- Y6ScInN8 (P2/m), neutral In-on-Y antisite (site 3 of 4), 32-atom cell: DFT (LDA) theoretical widest gap near the Fermi level 0.674 eV, theoretical gap between filled and empty levels 0.674 eV
- KAg$_{2}$PSe$_{4}$ (I$\bar{4}$2m, no. 121), substitutional Ge impurity at the P site, 1 in every 4 substituted: DFT-r2SCAN theoretical widest gap near the Fermi level 0.614 eV, theoretical gap between filled and empty levels 0.000 eV
- V$_{2}$CdBr$_{6}$, two-dimensional structure: DFT-HSE06 theoretical widest gap near the Fermi level 3.483 eV, theoretical gap between filled and empty levels 3.483 eV, largest spin moment on one atom 2.735 μB
- ordered InSe$_{0.75}$S$_{0.25}$ (Imm2, no. 44): sX-LDA theoretical widest gap near the Fermi level 0.901 eV, theoretical gap between filled and empty levels 0.901 eV